Task: estimate the r2SCAN-D4/SMD//B3LYP-D4 result for Mo–O bond cleavage in MoO$_2$(OH)-OMoO$_2$OH (a cluster model of MoO$_3$) by OH⁻ in aqueous solution (hydrolysis in 1 M etchant with 4 extra explicit solvent waters) (remark: this method missed its lab check; the metal has fewer neighbors than in many solids, so may react far more easily than its film; the metal may hold too few waters; ωB97M-V's barriers on metals are below measured ones; forms with a further bridge, which can be much lower, were left out).
Answer: maximum Gibbs energy rise from the reactants or any minimum to a later transition state at 25 °C 48.8 kJ/mol and common logarithm of the transition-state theory (TST) rate per bond per second in 1 molar etchant at 25 °C 4.3

Q: What does ωB97M-V/SMD//B3LYP-D4 give for F⁻-mediated splitting of Zr(OH)$_3$-OZr(OH)$_3$ (ZrO$_2$ model cluster) at its Zr–O bond under aqueous conditions (no further explicit waters, etchant at 1 mol/L, an alternative to the lowest path found, a path on which the metal first binds the new group) (remark: this method missed its lab check; the metal has fewer neighbors than in many solids, so may react far more easily than its film; the metal may hold too few waters; with so few waters the barrier may be far off; ωB97M-V's barriers on metals are below measured ones; forms with a further bridge, which can be much lower, were left out)?
A: The maximum Gibbs energy rise from the reactants or any minimum to a later transition state at 25 °C is 98.8 kJ/mol.

Q: What does ωB97M-V/SMD//B3LYP-D4 give for the oxidation by aqueous H$_2$O$_2$ plus HCl of the Si-Si back bond of SiF$_2$-Si on an edge of an H-capped Si10 cluster ((100) model) (single-step oxidation, alternative to the lowest path found, 3 added explicit waters, 1 M preassembled etchant) (remark: this method missed its lab check)?
A: The maximum Gibbs energy rise from the reactants or any minimum to a later transition state at 25 °C is 80.2 kJ/mol.

Q: What does PBE0-D3(BJ)/SMD//B3LYP-D4 give for GeH$_3$-H Ge-H oxidation by H$_2$O$_2$ with HF, aqueous (3 more explicit waters, c(etchant) = 1 mol/L, etchant preassembled, oxidation in one step) (remark: this method missed its lab check; B3LYP-D4 and ωB97M-V disagree, so the saddle may be misplaced; ωB97M-V's barriers for Ge and SiGe are far above those from measured etch rates)?
A: The maximum Gibbs energy rise from the reactants or any minimum to a later transition state at 25 °C is 122.3 kJ/mol and the lg(k/s⁻¹) per bond from Eyring theory at 25 °C and c(preassociated etchant) = 1 mol/L is -8.6.

Task: estimate the r2SCAN-D4/SMD//B3LYP-D4 result for H$_3$O⁺-assisted hydrolysis of Zn(OH)(H$_2$O)$_2$–TeH (a cluster mimicking ZnTe) at the Zn–Te bond in water (hydrolysis in 1 M etchant with 3 extra explicit solvent waters) (remark: this method missed its lab check; the metal has fewer neighbors than in many solids, so may react far more easily than its film; the metal may hold too few waters; ωB97M-V's barriers on metals are below measured ones).
Answer: maximum Gibbs energy rise from the reactants or any minimum to a later transition state at 25 °C 43.7 kJ/mol and common logarithm of the transition-state theory (TST) rate per bond per second in 1 molar etchant at 25 °C 5.1

Q: What does LC-ωPBE-D3(BJ)/SMD//B3LYP-D4 give for cleavage of SiH(NH$_2$)$_2$-H at its Si-H bond by the OH⁻ anion in water, a cluster model of hydrogen-rich nitride or polysilazane (3 added explicit waters, c(etchant) = 1 mol/L, associative path instead of the lowest path located) (remark: this method missed its lab check)?
A: The maximum Gibbs energy rise from the reactants or any minimum to a later transition state at 25 °C is 70.4 kJ/mol.

Task: estimate the LC-ωPBE-D3(BJ)/SMD//B3LYP-D4 result for the aqueous cleavage of the Si-As bond of SiH2(OH)-AsH2 (a cluster model of arsenic-doped silicon) by acid hydrolysis with H3O⁺ (3 extra explicit H2O, [etchant] = 1 M, associative pathway) (remark: this method missed its lab check; probably too high, as the hydronium must stay beside the bond).
Answer: maximum Gibbs energy rise from the reactants or any minimum to a later transition state at 25 °C 76.9 kJ/mol and common logarithm of the transition-state theory (TST) rate per bond per second in 1 molar etchant at 25 °C -0.7

Task: estimate the r2SCAN-D4/SMD//B3LYP-D4 result for aqueous-phase OH⁻ attack cleaving the W–N linkage of the WO$_2$(OH)-NHWO$_2$OH cluster representing an oxidized tungsten nitride surface (hydrolysis in 1 M etchant with 3 extra explicit solvent waters) (remark: this method missed its lab check; the metal has fewer neighbors than in many solids, so may react far more easily than its film; the metal may hold too few waters; ωB97M-V's barriers on metals are below measured ones; forms with a further bridge, which can be much lower, were left out).
Answer: maximum Gibbs energy rise from the reactants or any minimum to a later transition state at 25 °C 10.1 kJ/mol and common logarithm of the transition-state theory (TST) rate per bond per second in 1 molar etchant at 25 °C 11.0

Task: estimate the ωB97M-V/SMD//B3LYP-D4 result for the aqueous cleavage of the Si-Si bond of SiH2-Si on an edge of a ten-atom cage cut from silicon and capped with H, as on a (100) face (a cluster model of silicon) by NH2O⁻ (3 further explicit waters, etchant at 1 mol/L, associative path) (remark: this method missed its lab check).
Answer: maximum Gibbs energy rise from the reactants or any minimum to a later transition state at 25 °C 49.9 kJ/mol, common logarithm of the transition-state theory (TST) rate per bond per second in 1 molar etchant at 25 °C 4.1 and log10 of the dilute-limit bimolecular TST rate constant per bond in M⁻¹ s⁻¹ at 25 °C 4.1

Q: What does r2SCAN-D4/SMD//B3LYP-D4 give for acid-assisted Si–F hydrolysis of Si(OH)$_3$-F in water (acid: H$_3$O⁺) (with 1 more explicit water and 1 M etchant, adduct-forming associative path) (remark: this method missed its lab check; with so few waters the barrier may be far off)?
A: The maximum Gibbs energy rise from the reactants or any minimum to a later transition state at 25 °C is 113.4 kJ/mol and the common logarithm of the transition-state theory (TST) rate per bond per second in 1 molar etchant at 25 °C is -7.1.

Q: What does ωB97M-V/SMD//B3LYP-D4 give for the aqueous cleavage of the Ge-O bond of Ge(GeH3)(OH)2-OGeH3 (a cluster model of germanium's native oxide) by water (associative pathway in pure water, 3 extra explicit H2O) (remark: this method missed its lab check)?
A: The maximum Gibbs energy rise from the reactants or any minimum to a later transition state at 25 °C is 90.8 kJ/mol and the lg(k/s⁻¹) per bond from Eyring theory in pure H2O at 25 °C is -3.1.

Q: What does LC-ωPBE-D3(BJ)/SMD//B3LYP-D4 give for aqueous-phase Si–H scission of SiH$_2$(OH)-H by HF (3 extra explicit H2O, [etchant] = 1 M, associative pathway) (remark: this method missed its lab check)?
A: The maximum Gibbs energy rise from the reactants or any minimum to a later transition state at 25 °C is 65.3 kJ/mol and the common logarithm of the transition-state theory (TST) rate per bond per second in 1 molar etchant at 25 °C is 1.4.

Task: estimate the LC-ωPBE-D3(BJ)/SMD//B3LYP-D4 result for the aqueous cleavage of the Sc-N bond of ScF2(H2O)-NHSc(OH)2(H2O) (a cluster model of ScN) by F⁻ (3 further explicit waters, etchant at 1 mol/L, a path on which the metal first binds the new group) (remark: this method missed its lab check; the metal has fewer neighbors than in many solids, so may react far more easily than its film; the metal may hold too few waters; ωB97M-V's barriers on metals are below measured ones; forms with a further bridge, which can be much lower, were left out).
Answer: maximum Gibbs energy rise from the reactants or any minimum to a later transition state at 25 °C 50.3 kJ/mol and common logarithm of the transition-state theory (TST) rate per bond per second in 1 molar etchant at 25 °C 4.0

Task: estimate the PBE0-D3(BJ)/SMD//B3LYP-D4 result for the aqueous cleavage of the Si-H bond of Si-H at a corner of a ten-atom cage cut from silicon and capped with H, as on a (111) face (a cluster model of silicon) by HF2⁻ with NH4⁺ (3 extra explicit H2O, [preassociated etchant] = 1 M, associative alternative to the lowest-energy path found) (remark: this method missed its lab check).
Answer: maximum Gibbs energy rise from the reactants or any minimum to a later transition state at 25 °C 121.2 kJ/mol

Q: What does PBE0-D3(BJ)/SMD//B3LYP-D4 give for the aqueous oxidation of the Si-Si bond of SiH2-Si on an edge of a ten-atom cage cut from silicon and capped with H, as on a (100) face (a cluster model of silicon) by H2O2 with HF (3 further explicit waters, etchant at 1 mol/L, its parts already together, one-step oxidation) (remark: this method missed its lab check)?
A: The maximum Gibbs energy rise from the reactants or any minimum to a later transition state at 25 °C is 112.1 kJ/mol and the lg(k/s⁻¹) per bond from Eyring theory at 25 °C and c(preassociated etchant) = 1 mol/L is -6.9.

Q: What does LC-ωPBE-D3(BJ)/SMD//B3LYP-D4 give for the oxidation of the In–Sb bond in the InSb cluster model InCl$_2$(H$_2$O)-SbH$_2$ by H$_2$O$_2$ in aqueous solution (3 additional explicit waters, etchant concentration 1 mol L⁻¹, via a stepwise oxidation mechanism, not the lowest route located) (remark: this method missed its lab check; the vibrations don't confirm a saddle; the metal has fewer neighbors than in many solids, so may react far more easily than its film; the metal may hold too few waters; ωB97M-V's barriers on metals are below measured ones)?
A: The maximum Gibbs energy rise from the reactants or any minimum to a later transition state at 25 °C is 137.4 kJ/mol.

Task: estimate the DLPNO-CCSD(T)/CBS//B3LYP-D4 plus ωB97M-V/SMD solvation result for Si-C bond oxidation of Si(OH)F$_2$-CH$_2$SiH$_3$ (cluster model for SiC or SiCO) by aqueous H$_2$O$_2$ (with 3 extra water molecules treated explicitly, 1 mol L⁻¹ etchant, oxidation via a multistep mechanism) (remark: this method missed its lab check).
Answer: maximum Gibbs energy rise from the reactants or any minimum to a later transition state at 25 °C 132.9 kJ/mol and common logarithm of the transition-state theory (TST) rate per bond per second in 1 molar etchant at 25 °C -10.5

Task: estimate the LC-ωPBE-D3(BJ)/SMD//B3LYP-D4 result for aqueous-phase Si–Si bond scission by water (aided by H$_3$PO$_4$) in the Si(SiH$_3$)$_2$F-SiH$_3$ cluster model of Si (3 added explicit waters, c(etchant) = 1 mol/L, associative path instead of the lowest path located) (remark: this method missed its lab check).
Answer: maximum Gibbs energy rise from the reactants or any minimum to a later transition state at 25 °C 129.0 kJ/mol

Q: What does ωB97M-V/C-PCM//B3LYP-D4 give for Si-C bond cleavage of SiF$_3$-CH=CH$_2$ by HF$_2$⁻ (aq), a model cluster for low-k dielectric films, pristine or plasma-treated (3 extra explicit H2O, [etchant] = 1 M, associative pathway) (remark: this method missed its lab check)?
A: The maximum Gibbs energy rise from the reactants or any minimum to a later transition state at 25 °C is 85.7 kJ/mol and the common logarithm of the transition-state theory (TST) rate per bond per second in 1 molar etchant at 25 °C is -2.2.

Task: estimate the ωB97M-V/SMD//B3LYP-D4 result for the oxidation by aqueous H$_2$SO$_5$ of the Si–Si bond in silicon modeled as a Si(SiH$_3$)$_2$F–SiH$_3$ cluster (single-step oxidation, alternative to the lowest path found, 3 added explicit waters, 1 M preassembled etchant) (remark: this method missed its lab check).
Answer: maximum Gibbs energy rise from the reactants or any minimum to a later transition state at 25 °C 108.7 kJ/mol

Q: What does LC-ωPBE-D3(BJ)/SMD//B3LYP-D4 give for aqueous Si-O scission with H$_3$PO$_4$ as the etching species (SiF$_3$-OSi(OH)$_3$ cluster for SiO$_2$) (4 extra explicit H2O, [etchant] = 1 M, associative pathway) (remark: this method missed its lab check; the vibrations don't confirm a saddle)?
A: The maximum Gibbs energy rise from the reactants or any minimum to a later transition state at 25 °C is 38.7 kJ/mol and the common logarithm of the transition-state theory (TST) rate per bond per second in 1 molar etchant at 25 °C is 6.0.

Task: estimate the DLPNO-CCSD(T)/CBS//B3LYP-D4 plus ωB97M-V/SMD solvation result for Ge–Ge bond rupture on OH⁻ attack in aqueous medium (germanium represented by the cluster GeH$_2$(GeH$_3$)–GeH$_3$) (no further explicit waters, etchant at 1 mol/L, an alternative to the lowest path found, direct path with no adduct) (remark: this method missed its lab check; with so few waters the barrier may be far off; ωB97M-V's barriers for Ge and SiGe are far above those from measured etch rates).
Answer: maximum Gibbs energy rise from the reactants or any minimum to a later transition state at 25 °C 86.3 kJ/mol

Task: estimate the r2SCAN-D4/SMD//B3LYP-D4 result for W–O bond cleavage in WO$_2$(OH)-OWO$_2$OH (a cluster model of WO$_3$) by HF$_2$⁻ in aqueous solution (6 additional explicit waters, etchant concentration 1 mol/L, via initial coordination of the entering group to the metal) (remark: this method missed its lab check; the metal has fewer neighbors than in many solids, so may react far more easily than its film; the metal may hold too few waters; ωB97M-V's barriers on metals are below measured ones; forms with a further bridge, which can be much lower, were left out).
Answer: maximum Gibbs energy rise from the reactants or any minimum to a later transition state at 25 °C 53.9 kJ/mol and common logarithm of the transition-state theory (TST) rate per bond per second in 1 molar etchant at 25 °C 3.4

Task: estimate the PBE0-D3(BJ)/SMD//B3LYP-D4 result for the aqueous oxidation of the Si-Si bond of Si(OH)3-Si(GeH3)3 (a cluster model of SiGe) by peracetic acid (3 further explicit waters, etchant at 1 mol/L, multistep oxidation) (remark: this method missed its lab check).
Answer: maximum Gibbs energy rise from the reactants or any minimum to a later transition state at 25 °C 72.2 kJ/mol and common logarithm of the transition-state theory (TST) rate per bond per second in 1 molar etchant at 25 °C 0.1